We ran PBEsol on Sn substituting for Bi in KP2BiSe6 in P21 (1 in 4) and found that its substitutional energy is 0.57 eV.
We ran PBEsol+DMFT on Ir$_3$Ru in No. 123 and found that its largest persistent d-electron local moment in the paramagnet is 0.127 μB, its largest instantaneous d-shell magnetic moment is 1.580 μB and its m*/m$_{band}$ is 1.056.
When stannite silver zinc tin sulfide is calculated with HSE06, the cell volume per atom is 23.2 Å^3/atom.
We ran r2SCAN on the AlCu$_2$InS$_2$Se$_2$(100) surface in No. 5 (11.0 Å thick) and found that its surface energy is 0.93 J/m2.
When a neutral oxygen monovacancy (next to 3 Sc and 3 Zn) in O$_5$Sc$_2$Zn$_2$ in No. 164 (36-atom simulation cell) is calculated with DD-RSH-CAM, the theoretical largest gap near E$_F$ is 3.578 eV and the theoretical E$_{LUMO}$ − E$_{HOMO}$ is 3.578 eV.
When the CLaO(010) surface in No. 12 (7.9 Å thick) is calculated with PBEsol, the ionization potential (IP) is 4.54 eV.
We ran PBEsol+DMFT on neutral interstitial boron in CoFe$_2$Mn$_2$ in No. 139 (25-atom simulation cell) and found that its largest persistent d-electron local moment in the paramagnet is 2.227 μB and its largest instantaneous d-shell magnetic moment is 2.858 μB.
When the Ga$_2$NbTa$_2$(100) surface in No. 127 (13.7 Å thick) is calculated with SevenNet-l3i5 (machine-learned potential), the surface energy is 2.43 J/m2.
When Mg$_2$N$_4$SiTi in No. 31 is calculated with revTPSS, the directional harmonic mean hole mass ⟨1/m$_h$*⟩⁻¹ is 1.310 m₀.
We ran PET-OMAD-S (machine-learned potential) on Ca3Ag2 in P4/mbm and found that its cell volume per atom is 27.6 Å^3/atom.
When CdHg3S2TeSe in Amm2 is calculated with r2SCANh, the cell volume per atom is 28.9 Å^3/atom.
We ran PBEsol on a neutral Ag vacancy in NaAg3HfS4 in P-43m (36-atom cell, from the pure elements) and found that its E$_{form}$ is 1.18 eV.
When the LaO$_6$OsRa$_2$(110) surface in No. 225 (9.1 Å thick) is calculated with r2SCAN (remark: not the ground state), the workfunction is 3.13 eV.
When tellurium on the bismuth site in BiFr$_3$ in No. 225 (1 out of 8) is calculated with PET-MAD-S 1.6 (machine-learned potential), the substitutional energy is -1.46 eV.
We ran r2SCAN+rVV10 on AgInMg$_2$Se$_4$ in No. 8 and found that its theoretical bandgap energy is 0.59 eV.
When a sheet of ZrS2 in R-3m (3 layers) is calculated with HSE06+D3, the cleaving energy is 0.23 J/m2.
When the Ca$_2$CuLa(110) surface in No. 99 (7.6 Å thick) is calculated with LDA (remark: doubtful: it includes the strain energy of another functional's geometry), the surface energy is 0.69 J/m2.
We ran HISS on a (100) film of AgBS2 (about 13 Å thick (on the ordered crystal's own axes), with Se for the outermost S) and found that its ionization potential (IP) is 6.57 eV.
When the (110) surface of Mg2Cr2O7 in C2/m (9.9 Å film) is calculated with HSE06, the theoretical bandgap energy is 1.85 eV.
We ran PBEsol on Au2HgSiSTeSe2 in Cm and found that its enthalpy of formation is -0.12 eV/atom.
We ran SevenNet-0 (machine-learned potential) on Au$_4$Ba$_3$Mg$_4$ in No. 71 and found that its bulk elastic modulus is 37 GPa.
We ran HSE06 on the MgN$_2$Zn$_2$(10$\bar{1}$1) surface in No. 164 (12.8 Å thick) and found that its theoretical smallest direct gap is 1.286 eV.
We ran r2SCAN on a (100) film of Ag$_2$GaY$_8$ (~8 Å thick, indexed on the ordered crystal's axes, outermost Ag replaced by Cu) and found that its electronic DOS in a window of about ±0.2 eV centered on the Fermi energy is 0.937 states/eV per atom.
We ran PET-OMat-S (machine-learned potential) on the BaPt$_3$(10$\bar{1}$0) surface in No. 166 (5.2 Å thick) and found that its surface energy is 1.14 J/m2.
When the KNa$_2$P(110) surface in No. 225 (5.1 Å thick) is calculated with r2SCAN, the EA is 1.87 eV.
We ran r2SCAN+SOC on Ag4In in R-3m and found that its theoretical bandgap energy is 0.00 eV.
We ran HSE06 on the (110) face of MgSnN$_2$ (magnesium tin nitride) in No. 122 (6.8 Å thick) and found that its ionization potential (IP) is 5.82 eV.
We ran HSE12s on the GaHf$_4$N$_2$Sn(11$\bar{2}$0) surface in No. 187 (8.0 Å thick) and found that its workfunction is 3.44 eV.
We ran HSE06 on the AlFeNi$_4$(100) surface in No. 12 (15.2 Å thick) and found that its theoretical bandgap energy is 0.00 eV.
We ran PBEsol+DMFT on MnCo5Al4 in P4/mmm and found that its largest persistent d-electron local moment in the paramagnet is 3.383 μB and its largest instantaneous d-shell magnetic moment is 3.578 μB.
We ran r2SCAN-L on gold on the aluminum site (site 1 of 3) in Al$_5$W in No. 182 (1 out of 30) and found that its electronic DOS in a window of about ±0.4 eV centered on the Fermi energy is 0.285 states/eV per atom.
When the (001) face of CsBF$_4$ (cesium tetrafluoroborate) in No. 62 (11.5 Å thick) is calculated with r2SCAN, the theoretical bandgap energy is 8.46 eV.